First-principles data

compound & symmetry & method & optical reflectivity R at 450 nm [%] & optical reflectivity R at 550 nm [%] & optical reflectivity R at 633 nm [%] & optical reflectivity R at 650 nm [%] \\
\hline
tetragonal Ru$_3$ScZr$_2$ & P4/mmm & r²SCAN & 46 & 47 & 54 & 55 \\